1. monoclinic CeSr2Cs3Se6 [C2/m, #12]: HSE06 max abs(m) in Se atomic spheres 0.13 Bohr magnetons